Simulation summary

## rhombohedral indium(III) sulfide (In2S3) (R-3c), [0001] axis strained uniaxially by +1.5%
DFT-HSE06 results
calculated VBM–CBM gap: 1.41 eV
experimental value: unstrained In2S3 (β, I41/amd): band gap 2.1 eV (indirect)

## orthorhombic Br2Li5N (Immm)
LAK results
remark: doubtful
hole conductivity effective mass (directional harmonic mean): 4.987 m_e

## orthorhombic Mg5Zn (Amm2), +1% (100) biaxial strain
PET-OMAD-S (machine-learned potential) results
strain energy: 0.975 meV per atom
average in-plane stress (σ_xx + σ_yy)/2 (tensile > 0): 0.742 GPa

## In4AlAs5 (Cm), +1.5% biaxial strain in the (100) plane, other dimensions held
MACE-MPA-0 (machine-learned potential) results
strain energy: 5.003 meV per atom
average in-plane stress (σ_xx + σ_yy)/2 (tensile > 0): 1.825 GPa

## Ti2Se3Te (P-6m2), +2.4% uniaxial strain along [0001]
DFT (LDA) results
N(E) within ~0.4 eV of E_F: 0.670 states/eV per atom

## trigonal ordered MoS0.5Se1.5 (P3m1), -3% (0001) biaxial strain
HSE06@PBE results
calculated VBM–CBM gap: 1.36 eV

## monoclinic AgBaBiTe3 (P21/m)
PET-MAD-S 1.6 (machine-learned potential) results
bulk elastic modulus: 31 GPa

## tetragonal LuNiPt2 (P4/mmm)
DFT-PBEsol results
N(E) within ~0.2 eV of E_F: 0.771 states/eV per atom
Fermi velocity averaged over the Fermi surface: 3.070 10⁵ m/s
electron spin polarization in an energy window around E_F: -32.78 %
polycrystalline shear modulus in the Voigt-Reuss-Hill approximation: 87.72 GPa
E_Hill: 228.2 GPa
elastic modulus C11: 271.4 GPa

## monoclinic BiHgPSr2 (P21/m)
MACE-MPA-0 (machine-learned potential) results
bulk elastic modulus: 31 GPa

## trigonal PdSnTi6 (P-3)
optB88-vdW results
N(E) within ~0.4 eV of E_F: 1.203 states/eV per atom

## orthorhombic Mo2Si4TaTi (Pmm2), -1.2% (100) biaxial strain
DFT-PBEsol results
average in-plane stress (σ_xx + σ_yy)/2 (tensile > 0): -3.559 GPa

## tetragonal AlPt5 (P4/mmm)
RPA@r2SCAN results
remark: doubtful: it includes the strain energy of another functional's geometry
ΔH_f: -0.43 eV atom⁻¹

## orthorhombic Au3Ge (Imm2)
DFT (LDA) results
ΔH_f: 0.03 eV atom⁻¹

## tetragonal CGeLaSiW2 (P4mm), fixed LaCr2SiGeC cell
r2SCAN+SOC results
N(E) within ~0.2 eV of E_F: 0.448 states/eV per atom

## rhombohedral HoNaS2 (R-3m)
DFT-r2SCAN results
remark: not the ground state
net spin moment: 1.00 Bohr magnetons per atom

## Zn2Mg2SSe3 (P3m1)
DFT-HSE06 results
calculated VBM–CBM gap: 2.91 eV